DFT results

[HSE06 on r2SCAN geometries] amorphous In2O3, O atom (bonded to 3 In; 3.08 Å from the defect) at an O vacancy holding one H (charge -1; as H on metal; the missing O was bonded to 3 In; nearest metals In at 1.4 Å, In at 1.9 Å, In at 2.3 Å, In at 3.1 Å and In at 3.8 Å) (remark: such values missed their lab check; a learned potential made the glass; metals trap two of the electrons, and in HSE06 such forms are almost never as stable as charge +1): ¹⁷O quadrupole coupling C_Q (eQV_zz/h) = 4.06 MHz
[HSE06-D3(BJ)//r2SCAN+rVV10] a-SiO2 (1.4 free OH nm⁻²), etch step (*O)3Si(OH) + HF(g) → (*O)3SiF + H2O(g) (HF replacing OH), scission of the 1.62 Å bond at the Si with starting Si-O bonds of 1.62, 1.64, 1.64 and 1.66 Å, in-plane cell area 1.45 nm² (remark: one patch of a glass that a learned potential made; one site of one small amorphous model; other bonds change too; the surface is metastable, as it has a lower form): calculated HOMO–LUMO gap of the thin slab after the step (including surface states, any gaseous product removed) = 6.95 eV, vacuum-referenced energy of the slab's highest occupied state after reaction and desorption of any volatile product = -8.98 eV, slab LUMO energy vs. vacuum after reaction, with any gas-phase product removed = -2.03 eV
[HSE06] baddeleyite (zirconia), interstitial nitrogen atom (N_{i}), charge -2, spin 1/2, about C1 symmetry, nucleus: O with 4 Zr at 2.11 to 2.27 Å, 2.67 Å from the atom with the most spin (remark: this charge is never the stable one): spin-up minus spin-down p occupation in the atom's PAW sphere = 0.010 electrons
[DD-PBE0 on HSE06 geometries] IGZO [P2/m], lithium–silicon defect pair (LiZn–SiGa), Ga and Zn ordered in rows, charge +1, spin 1/2, about C1 symmetry, nucleus: Ga with 5 O at 1.87 to 2.08 Å, 1.92 Å from the atom with the most spin (remark: the isotropic part lacks core polarization): gallium-69 contact hyperfine constant = -81.5 MHz, axial hyperfine coupling constant b of ⁶⁹Ga (with A∥ = a + 2b) = -1.07 MHz
[rev-vdW-DF2//r2SCAN+rVV10] clean Si(001)-(2×1), reaction Si2H6(g) → Si2H5* + H* (dissociative adsorption) at neighbouring atoms of two dimers in one row (bare Si and bare Si), 2.36 nm² surface cell (remark: not checked against measurements): reactant adsorption energy (negative if bound) = -0.61 eV, ΔE_rxn from the separated reactants to the product = -2.00 eV
[rev-vdW-DF2 with spin-orbit coupling] stack of MoSe2, WSe2 and WSe2 (bottom to top) in AbA BcB CaC stacking, stacking sequence read from the bottom up, capital letters denote anions, lattice-matched by strain (remark: not checked against measurements): calculated Eg = 0.89 eV
[rev-vdW-DF2] C_N in free-standing monolayer β-ZrNCl (remark: a further charge may be stable): favored charge state with the Fermi energy at the gap centre = -1 e
[CCSD(T)//PBE0-D3(BJ)] gas-phase reaction CpH → Cp + H: reaction enthalpy ΔrH at T = 298 K = 345.9 kJ/mol